Calculated properties

## amorphous ternary oxide containing indium and zinc in a mole ratio of 1 to 5, Zn atom (bonded to 4 O; to 5 O without the defect; 2.46 Å from the defect) at an O vacancy (charge +2; the missing O was bonded to 4 Zn; nearest metals Zn at 2.0 Å, Zn at 2.1 Å, Zn at 2.3 Å, Zn at 2.5 Å and Zn at 3.3 Å)
HSE06 on r2SCAN geometries results
remark: such values missed their lab check; a learned potential made the glass; includes a lasting rearrangement of the glass
C_Q(⁶⁷Zn): 41.4 MHz

## amorphous ternary oxide containing indium and zinc in a mole ratio of 1 to 2, Zn atom (bonded to 4 O; 3.82 Å from the defect) at interstitial H (charge -1; as a hydroxyl; nearest metals Zn at 2.2 Å, Zn at 2.4 Å, Zn at 2.5 Å, In at 2.7 Å and In at 2.7 Å)
LAK on r2SCAN geometries results
remark: such values missed their lab check; a learned potential made the glass; metals trap two of the electrons, and in HSE06 such forms are almost never as stable as charge +1; includes a lasting rearrangement of the glass; the sign means little, as η is near 1
C_Q(⁶⁷Zn): 23.2 MHz

## amorphous Ga-Zn oxide (Ga:Zn = 1:1), Zn atom (bonded to 4 O at 1.93 to 2.07 Å), defect-free, quenched sample 8
r²SCAN results
remark: such values missed their lab check; a learned potential made the glass
C_Q(⁶⁷Zn): 15.4 MHz
asymmetry ηQ of the quadrupole coupling tensor: 0.64

## amorphous ternary oxide containing gallium and zinc in a mole ratio of 1 to 2, Zn atom (bonded to 4 O; 2.97 Å from the defect) at interstitial H (charge -1; as a hydroxyl; nearest metals Ga at 2.3 Å, Ga at 2.5 Å, Ga at 2.5 Å, Zn at 3.0 Å and Zn at 3.5 Å)
r²SCAN results
remark: such values missed their lab check; a learned potential made the glass; metals trap two of the electrons, and in HSE06 such forms are almost never as stable as charge +1
C_Q(⁶⁷Zn): -13.8 MHz
asymmetry ηQ of the quadrupole coupling tensor: 0.64